Calculated properties

compound  symmetry  case  measured  theory  remark  ΔE$_f$ [eV/atom]
TaNbN2  C2  -  -  PET-OMat-S (machine-learned potential)  -  -1.1
TiNiGa  No. 189  -  -  r²SCAN  doubtful: it includes the strain energy of another functional's geometry  -0.6
C14 TaCo2  P63/mmc  -  -  PET-OMat-S (machine-learned potential)  -  -0.2
ordered Sn$_{0.5}$Ge$_{0.5}$Se  No. 26  -  -  r²SCAN  doubtful: it includes the strain energy of another functional's geometry  -0.3
cubic cesium silver indium chloride  -  -  -  r²SCAN  -  -1.7
Sn4S5Se3  Pm  sheet, 1 layer  -  MACE-MPA-0+D3(BJ) (machine-learned potential)  -  -0.4
TiMoN  No. 74  -  -  LDA  doubtful: it includes the strain energy of another functional's geometry  -1.3
Cs$_3$As$_2$I$_9$  No. 164  -  -  PBE+D3(BJ)  doubtful: it includes the strain energy of another functional's geometry  -1.1
Li$_3$TlTe$_3$  No. 221  -  -  GGA-PBEsol  -  -0.5
In$_6$Te$_4$SeS  No. 8  -  -  SevenNet-l3i5+D3(BJ) (machine-learned potential)  -  -0.4
MgSn$_2$GeO$_4$  No. 6  atomically thin sheet, 1L nanosheet  -  rVV10  -  -1.5
ordered In$_{0.75}$Ga$_{0.25}$Sb  No. 215  -  -  LDA  -  -0.1
Sc$_4$InAlBN$_7$  No. 8  -  -  SCAN  doubtful: it includes the strain energy of another functional's geometry  -1.3
clinopyroxene magnesium metagermanate  No. 15  -  MgGeO3 (phase not stated): formation enthalpy -1208.3 kJ/mol (298 K)  GGA-PBE  doubtful: it includes the strain energy of another functional's geometry  -2.1
TiSnO$_4$  No. 65  -  -  MACE-MPA-0 (machine-learned potential)  -  -2.5
ZnSiTe3  R3m  sheet, 1 layer  -  rev-vdW-DF2  -  0.0
tantalum nitride (TaN)  No. 194  -  TaN (hexagonal): formation enthalpy -252.5 kJ/mol  LDA  doubtful: it includes the strain energy of another functional's geometry  -1.3
NbWS2Se2  Cm  sheet, 1 layer  -  PBE+D3(BJ)  -  -0.8
ScPdZnAl  F-43m  -  -  LDA  doubtful: it includes the strain energy of another functional's geometry  -0.7
ZrMo$_2$WTe$_8$  No. 6  -  -  PET-OMat-S (machine-learned potential)  doubtful: it includes the strain energy of another functional's geometry  -0.3
HfSnSe$_4$  No. 12  atomically thin sheet, 1L nanosheet  -  PET-OMAD-S (machine-learned potential)  doubtful: it includes the strain energy of another functional's geometry  -0.8
NaCuSe  No. 129  -  -  GGA-PBE  doubtful: it includes the strain energy of another functional's geometry  -0.6
IrCoGeSi  No. 4  -  -  GGA-PBEsol  doubtful: it includes the strain energy of another functional's geometry  -0.4
PbSnSe$_2$Te  No. 160  atomically thin sheet, 1L nanosheet  -  SevenNet-l3i5 (machine-learned potential)  doubtful: it includes the strain energy of another functional's geometry  -0.3